Computed values

Within RPBE, CH2 adsorbed on bare C54-TiSi2(001) (coverage 0.64 per nm², intact) (remark: the thin slab distorts; the surface is metastable, as it has a lower form) is found to have a shortest C-Si bond length between adsorbate and surface of 1.96 Å.
Within ωB97M-V//ωB97X-D3(BJ), the gas-phase dissociation Sn(O2CH)⁺ → Sn + O2CH⁺ (rearranged) (remark: not checked against measurements; an atom's spin-orbit lowering may be too small) is found to have a dissociation energy at 0 K of 4.72 eV.